{"compound": "LaMn2Ge2N", "space_group": "Cmmm", "method": "r2SCAN-L", "DOS within ~0.4 eV of EF [states/eV per atom]": 0.549, "maximum site-projected spin moment [μ_B]": 2.589}
{"compound": "Sc6SnGeS4", "space_group": "C2/m", "system": "+1% uniaxial strain parallel to [010]", "method": "r2SCAN", "DOS within ~0.4 eV of EF [states/eV per atom]": 0.503, "total energy per atom referenced to zero strain [meV per atom]": 0.648, "uniaxial normal stress (compression negative) [GPa]": 0.976}